Calculated properties

At the HSE03 level, rhombohedral ordered Si0.5Ge0.5 [R-3m] (+2% uniaxial strain along [11-20], other dimensions held) shows a computed smallest direct gap of 1.068 eV. At the LDA level, Bi2Se2ICl [Pmn21] shows a computed smallest direct gap of 1.505 eV. At the HSE06@PBE level, orthorhombic Ca2Mg2OF6 [Pmmn] (+2% biaxial strain in the (001) plane, other dimensions held) shows a computed smallest direct gap of 6.270 eV. At the HSE06 level, a 2D sheet of Sn2ZrS6 shows a computed smallest direct gap of 1.915 eV. According to optB86b-vdW, rhombohedral InAlS3 [R3c] (+1% biaxial strain in the (0001) plane) has a computed smallest direct gap of 1.702 eV. At the HSE06@PBE level, orthorhombic In3P2As [Imm2] shows a computed smallest direct gap of 1.091 eV. At the PBEsol level, monoclinic TaVO5 [P21/m] (at 8 GPa) shows a computed smallest direct gap of 1.837 eV. According to HSE06@PBE, a sheet of PbBi2Te4 has a computed smallest direct gap of 1.566 eV. According to HSE06@PBE, monoclinic SnGeSi6O16 [C2] (+2% biaxial strain in the (010) plane, other dimensions held) has a computed smallest direct gap of 5.831 eV. According to HSE06@PBE, trigonal BaCa2Sb2 [P-3m1] has a computed smallest direct gap of 2.143 eV. At the PBEsol level, tetragonal Sr2BiNbO6 [I4/m] (at 5 GPa) shows a computed smallest direct gap of 2.025 eV. According to GW (G0W0 from PBE), trigonal SrGaSnH [P3m1] has a computed smallest direct gap of 0.789 eV. At the PBEsol level, a 2D sheet of ordered W0.5Mo0.5Se2 (+2.4% uniaxial strain in its plane, at right angles to a shortest lattice vector) shows a computed smallest direct gap of 1.480 eV. At the HSE06@PBE level, tetragonal ZrGeO4 (zirconium orthogermanate) [P-4m2] (at 3 GPa) shows a computed smallest direct gap of 2.612 eV. At the r2SCAN level, monoclinic CSi2O6 [C2] shows a computed smallest direct gap of 7.294 eV. According to HSE06@PBE, tetragonal HfSiO4 (hafnium(IV) silicate) [I41md] (at 15 GPa) has a computed smallest direct gap of 5.406 eV.